Formula & Case & Functional & Remark & Result \\
\hline
a Si vacancy with added H near the interface of SiO2 on 4H-SiC(11-20) & 2.3 Å into the 4H-SiC from interface 1 & HSE06 & one site in one model; the defect moves or rebonds away from this site; a broken-symmetry spin state; the passivant doesn't stay bonded at the defect; its rebonding leaves an atom further out short of a bond; its depth differs with its charge; not checked against measurements & energy gain on capture of a free H atom (positive if bound) without change of the charge state 0 3.72 eV \\
O vacancy with added H near the interface of orthorhombic Hf$_{0.5}$Zr$_{0.5}$O$_{2}$(100) on amorphous SiO$_{2}$ & in the amorphous SiO$_{2}$, 5.7 Å away from interface 1 & r²SCAN & one site in one model; includes a wider rearrangement of the stack; the passivant doesn't stay bonded at the defect; its depth differs with its charge; not checked against measurements & energy gain on capture of a free H atom (positive if bound) without change of the charge state +2 0.75 eV \\
N on Si's site with added H near the SiO$_{2}$/Si(001) interface, model 3 & at a depth of 7.3 Å in the Si from interface 1 & r²SCAN & one site in one model; the passivant doesn't stay bonded at the defect; not checked against measurements & energy gain on capture of a free H atom (positive if bound) without change of the charge state 0 2.95 eV; H detachment energy to a free atom (electron chemical potential at the Si valence band top, positive if bound) 2.93 eV; E$_{bind}$ (isolated H atom reference, E$_{F}$ = E$_{V}$ + E$_{g}$/2 of Si, > 0 if bound) 2.95 eV; E$_{b}$ vs. free H atom (E$_{F}$ = E$_{C}$ of Si, positive if bound) 2.82 eV \\
carbon on the oxygen site with added hydrogen near the interface of a-HfO$_{2}$ on a-InGaZnO$_{4}$ & in the amorphous InGaZnO$_{4}$, 0.9 Å away from interface 1 & r²SCAN & one site in one model; includes a wider rearrangement of the stack; its depth differs with its charge; an unsure charge correction; not checked against measurements & E$_{b}$(H) at E$_{F}$ = midgap of a-InGaZnO$_{4}$ (vs. free H atom, E$_{b}$ > 0 means bound) 3.71 eV \\
near-interface V_O–H defect in the a-Al$_{2}$O$_{3}$/β-Ga$_{2}$O$_{3}$($\bar{2}$01) stack & in the amorphous Al$_{2}$O$_{3}$, 5.0 Å away from interface 1 & r²SCAN & one site in one model; not checked against measurements & energy gain on capture of a free H atom (positive if bound) without change of the charge state +1 3.81 eV \\
C on O's site with added H near the interface of amorphous SiO2 on amorphous InGaZnO4 & 2.2 Å into the amorphous InGaZnO4 from interface 2 & HSE06 & one site in one model; includes a wider rearrangement of the stack; an unsure charge correction; not checked against measurements & energy gain on capture of a free H atom (positive if bound) without change of the charge state +3 4.27 eV; energy gain on capture of a free H atom (positive if bound) without change of the charge state +2 2.16 eV \\
(V_N + H) near the interface of GaN(0001) with overlying Al$_{2}$O$_{3}$ & 4.1 Å into the GaN from its (0001) gallium-face interface with Al$_{2}$O$_{3}$ (interface 1) & HSE06 & one site in one model; the passivant doesn't stay bonded at the defect; not checked against measurements & energy gain on capture of a free H atom (positive if bound) without change of the charge state +2 3.31 eV; H binding energy E$_{b}$ (free-atom reference, E$_{F}$ at the GaN VBM, positive = bound) 2.79 eV; energy gain on capture of a neutral H atom from vacuum (Fermi level at the centre of the GaN gap, positive if exothermic) 2.15 eV \\
As on Ga's site with added H near the interface of Al2O3 on cation-terminated In0.5Ga0.5As(001) & 9.3 Å into In$_{0.5}$Ga$_{0.5}$As from its cation-terminated (001) underside, which forms interface 2 with Al$_{2}$O$_{3}$ & HSE06 & one site in one model; the passivant doesn't stay bonded at the defect; not checked against measurements & energy gain on capture of a free H atom (positive if bound) without change of the charge state +1 2.10 eV; H binding energy E$_{b}$ (free-atom reference, E$_{F}$ at the In$_{0.5}$Ga$_{0.5}$As VBM, positive = bound) 1.96 eV; energy gain on capture of a neutral H atom from vacuum (Fermi level at the centre of the In$_{0.5}$Ga$_{0.5}$As gap, positive if exothermic) 2.10 eV; binding energy with respect to free atomic hydrogen for a Fermi level at the In$_{0.5}$Ga$_{0.5}$As conduction-band edge (positive means favourable) 2.03 eV \\